DFT results

PBEsol predicts that CuInSb [P4/nmm, tetragonal] has a heat of formation of 0.05 eV per atom.
TASK gives Ba2STe [R-3m] a calculated E$_{gap}$ of 2.96 eV.
HSE06+D3(BJ) gives ordered In$_2$Se$_{2.5}$S$_{0.5}$ [Cm, monoclinic] (-1.2% uniaxial strain along [010]) a calculated E$_{gap}$ of 1.13 eV.
r2SCAN predicts that CsIrS2 [R-3m] has a lattice parameter a of 3.769 Å, a c lattice constant of 21.96 Å, a density of 7.178 g/cm³ and an average nearest-neighbor distance ⟨d$_{NN}$⟩ of 2.666 Å.
HSE06 gives SrLaAgSe$_3$ [Cmcm, orthorhombic] a heat of formation of -1.76 eV per atom.
vdW-DF-cx gives MnWPt$_{10}$ [C2/m, monoclinic] (remark: not the ground state) a spin polarization ratio near the Fermi energy of 6.62 % and a largest atomic spin magnetic moment of 3.933 Bohr magnetons.
HSE06 predicts that NaBiHf2O6 [R3] (+2% uniaxial strain along [11-20]) has a calculated smallest valence-to-conduction band gap at the same k-point of 4.493 eV.
HISS gives YCo$_2$NiB [P4/mmm, tetragonal] (on the lattice of YRh2NiB) a DOS near E$_F$ (about ±0.2 eV) of 0.298 states/eV per atom, a spin polarization ratio near the Fermi energy of -24.11 % and a largest atomic spin magnetic moment of 2.111 Bohr magnetons.
r²SCAN+rVV10 predicts that GeNb$_3$C$_3$Sn [Pmm2, orthorhombic] has a cell volume per atom of 16.8 Å³ per atom.
In the lab, GaAs0.25Sb0.75 (alloy, F-43m) shows a band gap of 0.68 eV (polycrystal, 300 K, optical). r²SCAN+D4 predicts that Ga4Sb3As [P3m1] has a calculated E$_{gap}$ of 0.00 eV.
PBEsol gives Co$_3$Si [P6$_3$/mmc, hexagonal] a min. optical phonon freq. at Γ (imag. as negative) of 52.64 1/cm.
vdW-DF-cx predicts that SrAuZnGa$_2$ [I-4m2, tetragonal] has a DOS near E$_F$ (about ±0.2 eV) of 0.423 states/eV per atom.
LDA gives Sc3Ag2Ir [P-3m1] a cell volume per atom of 17.5 Å³ per atom.
PBEsol predicts that ordered TaMo$_{0.5}$W$_{2.5}$ [P-4m2, tetragonal] (remark: without LO-TO splitting) has a highest-frequency Γ mode without LO–TO splitting of 240 1/cm.
PBEsol gives Rb$_3$WO$_3$F$_3$ [R3, rhombohedral] (+3% shear strain between [1-100] and [11-20]) an energy relative to the unstrained structure of 0.672 meV per atom and a shearing stress (τ) of 0.381 GPa.
PBEsol predicts that alpha-zinc diphosphide (-1.5% uniaxial strain along [001]) (remark: without LO-TO splitting) has a highest-frequency Γ mode without LO–TO splitting of 478 1/cm.